formula & space group & case & theory & remark & ionization potential (IP) [eV] & observed \\
\hline
orthorhombic tridymite (SiO$_{2}$) & C222$_{1}$, no. 20 & (110) facet, film thickness 8.7 Å & HSE06@PBE & - & 9.64 & SiO2 (amorphous): ionisation energy 9.4 eV \\
BP & - & (110) film, about 11 Å thick & PBE0@PBE & - & 6.33 & - \\
(11-20) AgBiS$_{2}$ surface & R-3m, no. 166 & film thickness 8.0 Å & PBE & - & 4.66 & - \\
Bi$_{2}$Sb$_{2}$SeTe$_{5}$ & - & neutral Se$_{Te}$ (next to 1 Bi and 2 Sb) in a sheet, 20-atom simulation cell & PW91 & doubtful & 5.30 & - \\
Ti2N2O & Cmc21 & (010) surface, 9.1 Å film & PBE & - & 4.70 & - \\
(110) LiI surface & Fm-3m, no. 225 & film thickness 8.5 Å & r²SCAN & - & 6.23 & LiI (Fm-3m): ionisation energy 7.3 eV (photoemission threshold) \\
(010) wolframite-type ScTaO$_{4}$ surface & P2/c, no. 13 & film thickness 17.0 Å & r2SCAN+D3(BJ) & - & 7.32 & - \\
(11-20) InGa$_{2}$AsSb$_{2}$ surface & P3m1, no. 156 & film thickness 8.8 Å & r²SCAN & - & 4.92 & - \\
(11-20) In$_{2}$Al$_{3}$Sb$_{5}$ surface & R3m, no. 160 & film thickness 9.0 Å & HSE06+D3(BJ)-ATM & - & 5.13 & - \\
(11-20) NaNCO surface & R3m, no. 160 & film thickness 3.5 Å & LDA & - & 6.85 & - \\
WSSe & R3m, no. 160 & sheet, 4-layer stack & PBEsol & doubtful & 5.65 & - \\
AgGaSeTe & Cc & (010) surface, 4.3 Å film & HSE06@PBE & - & 6.31 & - \\
(010) GeSi$_{2}$N$_{4}$ surface & P2$_{1}$/m, no. 11 & film thickness 7.4 Å & r²SCAN & - & 6.06 & - \\
(110) antifluorite Mg$_{2}$Pb surface & - & film thickness 19.6 Å & r²SCAN & - & 3.73 & - \\
LiAlO2 & P41212 & (001) surface, 4.7 Å film & PBE & - & 6.06 & - \\
(11-20) rhombohedral LiNbO$_{3}$ surface & R3c, no. 161 & film thickness 5.1 Å & HSE06@PBE & - & 7.51 & - \\
cubic CsO4Cl & F-43m & (001) surface, 8.1 Å film & r²SCAN & - & 7.47 & - \\
RuTe$_{2}$ & - & (010) film, roughly 13 Å in thickness, outermost Te sites occupied by S & r²SCAN & - & 4.94 & - \\
Ga2SeS & R3m & sheet, 2 layers & HSE06@PBE & doubtful & 6.40 & - \\
ZrSe$_{3}$ & P2$_{1}$/m, no. 11 & sheet, thickness 1 layer & PBE & - & 5.24 & - \\
SnGeSSe & Pmc21 & sheet, 3 layers & HSE06@PBE & doubtful & 5.13 & - \\
(11-20) SrCdZnAs$_{2}$ surface & P3m1, no. 156 & film thickness 8.6 Å & PBE & - & 3.93 & - \\
HfSSe & P21/m & sheet, 1 layer & r2SCAN+D3(BJ) & - & 6.18 & - \\
(110) GaTaO$_{4}$ surface & I4$_{1}$/amd, no. 141 & film thickness 6.8 Å & HSE06@PBE & - & 8.80 & - \\